Task: estimate the DFT-PBEsol result for the zinc iron hydride Zn2FeH6 (Fm-3m, #225).
Answer: E_f 0.01 eV atom⁻¹

Q: What does rVV10 give for W2O2Cl3F3 (Pm, #6)?
A: The DOS within ~0.4 eV of EF is 0.621 states/eV per atom, the polycrystalline shear modulus in the Voigt-Reuss-Hill approximation is 22.09 GPa, the isotropic Young's modulus in the Voigt–Reuss–Hill (VRH) scheme is 55.85 GPa, the frequency of the highest optical mode at Γ in the computed cell is 795.9 cm⁻¹ and the Poisson's ratio νH in the Hill approximation is 0.264.

Task: estimate the HISS result for the calcium magnesium germanide CaMgGe (P63/mmc, #194).
Answer: lowest optical phonon frequency at Γ (imaginary shown as negative) -76.14 cm⁻¹

Q: What does DFT-PBEsol give for Cu2MnSnSSe3 (Cm, #8)?
A: The cell volume per atom is 22.0 Å³/atom.

Q: What does DFT-r2SCAN give for the barium strontium lithium antimonide BaSr3Li4Sb4 (C2/m, #12)?
A: The lowest optical phonon frequency at Γ (imaginary shown as negative) is 63.75 cm⁻¹.

Q: What does DFT-r2SCAN give for the yttrium nitride Y3N2 (P-3m1, #164)?
A: The cell volume per atom is 18.4 Å³/atom.

Task: estimate the DFT (LDA) result for MgCu2S2Se (I-4m2, #119).
Answer: DOS within ~0.2 eV of EF 0.582 states/eV per atom

Q: What does rVV10 give for TaPtS3Se (P3m1, #156)?
A: The calculated Eg is 0.00 eV.